Formula & Symmetry & System & Theory & Density of states within about 0.4 eV of the Fermi level [states/eV per atom] \\
\hline
PdNiZn5 & P4/mmm, No. 123 & Pt-for-Ni substitution (Pt_{Ni}), 1 in 4 & DFT-PBEsol & 0.332 \\
Ca2RhN2 & I4/mmm, No. 139 & - & DFT-r2SCAN & 0.655 \\